{"formula": "Co₂P (dicobalt phosphide)", "sg": "Pnma", "case": "(101)-oriented surface", "xc": "learned potential, on a structure that it relaxed and DFT didn't", "carbon adsorption energy predicted by a machine-learning interatomic potential on a structure optimised by the potential rather than by DFT [eV]": 2.11, "E_ads of CH₃ (MLIP energy and geometry, no DFT relaxation) [eV]": 0.19, "adsorption energy difference (C minus CH₃) from a machine-learning interatomic potential at its own optimized geometry without DFT reoptimization [eV]": 1.92}
{"formula": "Zr3Co2RuSb3", "sg": "I-4m2", "case": "(001) surface", "xc": "learned potential, on a structure that it relaxed and DFT didn't", "carbon adsorption energy predicted by a machine-learning interatomic potential on a structure optimised by the potential rather than by DFT [eV]": 3.01, "E_ads of CH₃ (MLIP energy and geometry, no DFT relaxation) [eV]": 0.09, "adsorption energy difference (C minus CH₃) from a machine-learning interatomic potential at its own optimized geometry without DFT reoptimization [eV]": 2.92}
{"formula": "(010)-oriented Mn₃Ni₄Sb₃ surface", "sg": "Imm2", "xc": "learned potential, on a structure that it relaxed and DFT didn't", "carbon adsorption energy predicted by a machine-learning interatomic potential on a structure optimised by the potential rather than by DFT [eV]": 2.95, "oxygen adsorption energy predicted by a machine-learning interatomic potential on a structure optimised by the potential rather than by DFT [eV]": -0.33, "E_ads(C) − E_ads(O) from an MLIP (MLIP-relaxed structure, no DFT relaxation) [eV]": 3.28}